Q: What does rev-vdW-DF2 give for the surface dissociation step CH3CHCH* + * → CH2CHCH* + H* on Al/Co-terminated CoAl(110) (remark: not checked against measurements)?
A: The reaction energy at infinite separation of the adsorbed species is -0.10 eV.

Q: What does RPBE + defect scattering theory give for Ga_Co in cobalt disilicide (CoSi2) in Fm-3m (remark: not checked against measurements)?
A: The residual resistivity per atomic percent in the dilute limit is 3.92 μΩ cm per at.%.

Q: What does r2SCAN ΔSCF give for an O atom (neighbours Ga at 1.92 Å (which has 4 O), In at 2.16 Å (4 O), In at 2.37 Å (6 O), Zn at 2.37 Å (4 O); 2.19 Å from the defect) at an O vacancy (charge +2; the missing O was bonded to 1 In and 2 Ga; nearest metals Ga at 1.9 Å, Ga at 2.0 Å, In at 2.6 Å, In at 3.0 Å and Zn at 3.5 Å) in amorphous InGaZnO4 of low density (5.24 g/cm³) (remark: not checked against measurements; a learned potential made the glass; without the cell's charged background, about 0.2 eV higher per unit of positive charge)?
A: The O 1s core-level shift (CLS) from the mean O binding energy in the pristine film is 0.56 eV.

Q: What does ωB97X-D3(BJ) give for gaseous Ga(allyl)2 (name: bis(allyl)gallium)?
A: The minimum Ga–C distance between central atom and ligand is 2.026 Å, the longest Ga–C distance from the central atom to a ligand is 3.510 Å and the allyl-Ga-allyl angle is 101 degrees.

Q: What does optB88-vdW//rev-vdW-DF2 give for the reaction Sc(acac)* + H* → Sc* + Hacac* on Al/Sc-terminated Al3Sc(111) (Hacac: acetylacetone (enol), acac: acetylacetonate) (remark: this method puts whole depositions too far uphill)?
A: The reaction energy at infinite separation of the adsorbed species is 2.55 eV.

Task: estimate the HSE06 on r2SCAN geometries result for an O atom (bonded to 2 In, 1 Ga and 1 Zn at 1.90 to 2.30 Å) in amorphous In-Ga-Zn oxide (In:Ga:Zn = 4:2:3) (defect-free, quenched sample 5) (remark: such values missed their lab check; a learned potential made the glass).
Answer: C_Q (e²qQ/h) of ¹⁷O -2.50 MHz

Q: What does rev-vdW-DF2//r2SCAN+rVV10 give for the reaction CH3* → CH3(g) (desorption of a radical) at a surface In atom on (0001) surface of InN, hydrogen-terminated away from the reaction site (fractional H surface coverage 0.75, In-H at a neighbouring site, slab supercell with 1.30 nm² surface area per side) (remark: not checked against measurements)?
A: The energy change on desorption is 2.22 eV.

Q: What does HSE06 on r2SCAN+rVV10 geometries give for Si-doped tetragonal ZrO2 (P42/nmc) with 9.38% of the cation sites substituted (no applied stress, one SQS realization with cell contents Zr29Si3O64) (remark: the same calculation in r2SCAN+rVV10 missed its lab check)?
A: The energy relative to the antipolar Pbca phase is -120.2 meV per formula unit.

Task: estimate the ωB97M-V//ωB97X-D3(BJ) result for the gas-phase dissociative electron attachment e⁻ + InMe2(SiCl3) → InMe(SiCl3) + CH3⁻ (remark: not checked against measurements).
Answer: thermochemical onset at 0 K 2.66 eV

Task: estimate the transition-state theory on rev-vdW-DF2//r2SCAN+rVV10 result for the ligand transfer O* + CF4 → O-CF3* + F*, which hands F to a top Hf atom (originally bonded to 6 O) on m-HfO2(-111), clean surface (A = 1.31 nm² per surface cell) (remark: not checked against measurements).
Answer: log10 of the gas-surface reaction rate per open site in s⁻¹ at 1 Torr and 150 °C, gas phase as the initial state -17.1, log10 of the gas-surface reaction rate per open site in s⁻¹ at 1 Torr and 250 °C, gas phase as the initial state -13.4, log10 of the gas-surface reaction rate per open site in s⁻¹ at 1 Torr and 350 °C, gas phase as the initial state -10.9, lg(k/s⁻¹) at 150 °C, reactant already adsorbed -9.2, lg(k/s⁻¹) at 250 °C, reactant already adsorbed -5.1 and lg(k/s⁻¹) at 350 °C, reactant already adsorbed -2.3

Q: What does PBEsol at r2SCAN's lattice give for the (Ge_Y + N_O) complex in C-type yttrium oxide (q = +4, point group C1)?
A: The average distance between the defect N atom and 2 neighboring O atoms is 1.454 Å.

Q: What does r2SCAN with HSE06 band edges give for Si on O's site in B-Nb2O5 in C2/c (on the 8f site with 2 Nb neighbours at a mean 1.94 Å, with the pure elements as reservoirs) (remark: a lower state may be missing; an unsure finite-size correction; not checked against measurements)?
A: The E_form (EF at midgap) is -4.03 eV and the stable charge state q at midgap EF is 6 e.

Q: What does ωB97X-D3(BJ) give for the gas-phase reaction Al(CH3)3 + cyclo[NHSiH2NHSiH2] → Al(NHSiH2NHSiH2CH3)(CH3)2 (second reactant: a molecular model of a silazane ring of two Si; surface modeled: silicon nitride) (remark: the new group bends back onto the metal, which a surface may not allow)?
A: The Hirshfeld charge of the aluminum atom in the product is 0.48 e and the Hirshfeld atomic charge of the silicon at the reaction centre in the product is 0.40 e.

Task: estimate the TASK result for a stack of Si3N4 on the polar faces of Al0.25Ga0.75N (interface 1, the metal face, (0001), of Al0.25Ga0.75N against Si3N4) (remark: one small model of the interface; the same calculation in HSE06 missed its lab check).
Answer: valence band offset, E_VBM(Al0.25Ga0.75N) − E_VBM(a-Si3N4) -0.82 eV and CB offset for electrons in Al0.25Ga0.75N at the barrier of amorphous Si3N4, EC(a-Si3N4) − EC(Al0.25Ga0.75N) 1.65 eV

Task: estimate the rev-vdW-DF2 result for Cu_Mo point defect in suspended monolayer 2H-MoTe2 (remark: such values missed their lab check).
Answer: (+/2+) CTL above the VBM -0.43 eV, (+/2+) CTL below the CBM 1.54 eV, ε(+2/+1) − E_vac -5.51 eV, (0/+) CTL above the VBM 0.07 eV, (0/+) CTL below the CBM 1.04 eV and ε(+1/0) − E_vac -5.01 eV

Task: estimate the harmonic transition-state theory on optB88-vdW//rev-vdW-DF2 result for the bond scission of adsorbed BH3 that gives BH2* and H* on rhodium (111) (remark: the same calculation in rev-vdW-DF2 missed its lab check on barriers).
Answer: 200 °C forward rate constant, log10(k/s⁻¹) 13.0, 300 °C forward rate constant, log10(k/s⁻¹) 13.1, 400 °C forward rate constant, log10(k/s⁻¹) 13.1, 300 °C reverse rate constant per site at unit coverages, log10(k/s⁻¹) 11.1 and log10 of the reaction probability per gas-surface collision at 300 °C 0.0